{"formula": "trigonal Cl2 K1 Tl1", "sg": "P-3m1", "xc": "MACE-MPA-0 (machine-learned potential)", "remark": "without LO-TO splitting", "highest Γ-point phonon frequency [cm-1]": 150}
{"formula": "Sr2ZrSnO6", "sg": "Amm2", "xc": "DFT-PBEsol", "remark": "without LO-TO splitting", "highest Γ-point phonon frequency [cm-1]": 775}
{"formula": "K2Cd3Ga3", "sg": "R3m", "xc": "PET-MAD-S 1.6 (machine-learned potential)", "remark": "without LO-TO splitting", "highest Γ-point phonon frequency [cm-1]": 189}
{"formula": "trigonal Ge3 Pb1", "sg": "P3m1", "xc": "DFT (LDA)", "remark": "without LO-TO splitting", "highest Γ-point phonon frequency [cm-1]": 253}
{"formula": "Hg2Ca2AsSb", "sg": "P4mm", "xc": "DFT-PBE", "remark": "without LO-TO splitting", "highest Γ-point phonon frequency [cm-1]": 200}
{"formula": "monoclinic Ba2 O9 Pb3 Sr1", "sg": "Pm", "xc": "MACE-MPA-0 (machine-learned potential)", "remark": "without LO-TO splitting", "highest Γ-point phonon frequency [cm-1]": 575}
{"formula": "cubic In1 Mg2 Tl1", "sg": "F-43m", "xc": "PET-OMat-S (machine-learned potential)", "remark": "without LO-TO splitting", "highest Γ-point phonon frequency [cm-1]": 163}
{"formula": "rhombohedral Bi1 In3 O6", "sg": "R3", "xc": "SevenNet-0+D3(BJ) (machine-learned potential)", "remark": "without LO-TO splitting", "highest Γ-point phonon frequency [cm-1]": 557}